{"compound": "Zr2NiAs", "space_group": "P21/m", "method": "r2SCAN meta-GGA", "clean-limit London penetration depth (r2SCAN, with any spin-orbit correction) [nm]": 78, "clean-limit coherence length (r2SCAN, with any SOC correction) [nm]": 2984, "λ⟨ω²⟩ (r2SCAN, with any SOC correction) [meV²]": 130, "Allen-Dynes logarithmic average frequency ωln (r2SCAN, any SOC correction included) [meV]": 17.7}
{"compound": "ZnTeO4", "space_group": "P2/c, monoclinic", "method": "Boltzmann equation in the hybrid HSE06", "HSE06 BTE fraction of phonon thermal conductivity arising from intermode tunneling at 300 K [%]": 6.40, "ratio of maximum to minimum directional lattice thermal conductivity at 300 K from the Boltzmann transport equation with HSE06": 1.60, "lattice contribution to the thermal conductivity at 300 K, minimized over direction (Boltzmann equation, HSE06 hybrid functional) [W/m·K]": 3.77, "mean ratio of phonon linewidth to phonon frequency at 300 K from the Boltzmann equation with HSE06 force constants [%]": 1.95, "orientationally averaged κph at T = 300 K from the BTE with HSE06 force constants [W/m·K]": 4.58, "HSE06 mean lattice thermal conductivity κ_lat at 300 K including boundary scattering in 20 nm grains [W/m·K]": 2.52}
{"compound": "MgRuSn2", "space_group": "Cmcm, orthorhombic", "method": "r2SCAN meta-GGA", "magnetic moment per atom [μB/atom]": 0.00}
{"compound": "NdB6", "space_group": "Pm-3m", "method": "r2SCAN meta-GGA", "optical transmission window width above the lowest-energy plasmon [eV]": 0.27, "photon-energy span of the hyperbolic band [eV]": 0.00, "chroma in the L*a*b* color space": 30, "CIE 1976 lightness (L*)": 41, "a* (redness/greenness)": 13, "b*": -27}
{"compound": "Cd3BeS4", "space_group": "I-42m, tetragonal", "method": "r2SCAN meta-GGA", "mean atomic volume [Å³/atom]": 22.1}
{"compound": "Ca4PdO6", "space_group": "R-3c, rhombohedral", "method": "r²SCAN+rVV10", "modulus of elasticity in shear [GPa]": 64, "elastic modulus (E) [GPa]": 163}
{"compound": "BCTSe", "space_group": "P3121, trigonal", "method": "r2SCAN meta-GGA", "calculated density [g/cm3]": 5.45, "decomposition energy ΔEd (compound minus competing phases) [meV per atom]": 6, "cohesive energy Ec [eV per atom]": 3.77, "expt.": "BaCu2SnSe4 (orthorhombic, Ama2): density 5.501 g/cm³ (calculated from X-ray cell)"}
{"compound": "Zn2GeS4", "space_group": "I-42m, tetragonal", "method": "HSE06 hybrid DFT", "theoretical band gap [eV]": 3.60}